Simulation summary

r²SCAN gives the sodium silver hafnium sulfide NaAg3HfS4 in P-43m ([001], [110] shear strain component = +2.25%) a mean nearest-neighbour (NN) spacing of 2.519 angstrom, a smallest first-neighbour distance of sulfur of 2.415 angstrom and a longest center-to-vertex distance in the S coordination polyhedron of 2.882 angstrom. HSE06 gives Li2BaSe2 in I4/mmm (on the lattice of Li2BaTe2) a mean nearest-neighbour (NN) spacing of 2.933 angstrom and a ⟨d⟩ from the Se site to its 4 NNs of 2.737 angstrom. PBEsol gives the scandium hafnium cadmium carbide Sc2HfCdC in P4/mmm (cell parameters taken from Sc2HfInC) a mean nearest-neighbour (NN) spacing of 2.426 angstrom and a ⟨d⟩ from the Cd site to its 12 NNs of 3.169 angstrom. r²SCAN gives IrRhPt10 in I4/mmm (+3% biaxial strain in the (001) plane, other dimensions held) a mean nearest-neighbour (NN) spacing of 2.800 angstrom, a smallest first-neighbour distance of rhodium of 2.757 angstrom and a longest center-to-vertex distance in the Rh coordination polyhedron of 2.853 angstrom. HSE06+D3 predicts that rhombohedral molybdenum(IV) sulfide ([1-100], [0001] shear strain component = +2.4%) has a mean nearest-neighbour (NN) spacing of 2.380 angstrom, a smallest first-neighbour distance of sulfur of 2.380 angstrom and a longest center-to-vertex distance in the S coordination polyhedron of 2.382 angstrom. r²SCAN predicts that Lu2SiO5 in I41/amd (on the lattice of Sc2SiO5) has a mean nearest-neighbour (NN) spacing of 1.793 angstrom and a ⟨d⟩ from the Lu site to its 6 NNs of 2.131 angstrom. r²SCAN gives ScTi3Ag4 in I4mm (on the lattice of Zr3ScAg4) a mean nearest-neighbour (NN) spacing of 2.921 angstrom and a ⟨d⟩ from the Ti site to its 14 NNs of 3.160 angstrom. HSE06 predicts that the calcium tin sulfide Ca3SnS4 in Pmmm (cell parameters taken from Ca3GeS4) has a mean nearest-neighbour (NN) spacing of 2.814 angstrom and a ⟨d⟩ from the Sn site to its 6 NNs of 2.842 angstrom. r²SCAN predicts that NbMn4Cd intermetallic in F-43m (cell parameters taken from NbMn4In) has a mean nearest-neighbour (NN) spacing of 2.742 angstrom and a ⟨d⟩ from the Cd site to its 16 NNs of 3.109 angstrom. r²SCAN predicts that the barium calcium phosphide BaCa2P2 in P-3m1 (uniaxial ε_[11-20] = +3%, ε⊥ = 0) has a mean nearest-neighbour (NN) spacing of 2.997 angstrom, a smallest first-neighbour distance of barium of 3.418 angstrom and a longest center-to-vertex distance in the Ba coordination polyhedron of 3.482 angstrom. r2SCAN+rVV10 gives ZrS2 in R-3m (on the lattice of ZrSe2) a mean nearest-neighbour (NN) spacing of 2.595 angstrom and a ⟨d⟩ from the S site to its 3 NNs of 2.595 angstrom. r²SCAN predicts that zinc-blende aluminium phosphide in F-43m (uniaxial ε_[110] = +2%, ε⊥ = 0) has a mean nearest-neighbour (NN) spacing of 2.378 angstrom, a smallest first-neighbour distance of phosphorus of 2.378 angstrom and a longest center-to-vertex distance in the P coordination polyhedron of 2.393 angstrom. HSE06 gives the copper scandium sulfide CuScS2 in I-42d (cell parameters taken from CuInS2) a mean nearest-neighbour (NN) spacing of 2.389 angstrom and a ⟨d⟩ from the Sc site to its 4 NNs of 2.453 angstrom. HSE06 gives the cesium molybdenum fluoride Cs2MoF5 in P4/mmm ((001) biaxial strain, ε∥ = +1.5%, ε⊥ = 0) (remark: not the ground state) a mean nearest-neighbour (NN) spacing of 2.339 angstrom, a smallest first-neighbour distance of fluorine of 2.037 angstrom and a longest center-to-vertex distance in the F coordination polyhedron of 2.083 angstrom. r²SCAN gives TaZn3 intermetallic in P-6m2 (cell parameters taken from TaAu3) a mean nearest-neighbour (NN) spacing of 2.888 angstrom and a ⟨d⟩ from the Zn site to its 12 NNs of 2.918 angstrom. PBEsol gives calcium hexafluorozirconate in C2/m (cell parameters taken from CaTiF6) a mean nearest-neighbour (NN) spacing of 2.027 angstrom and a ⟨d⟩ from the Zr site to its 6 NNs of 2.002 angstrom.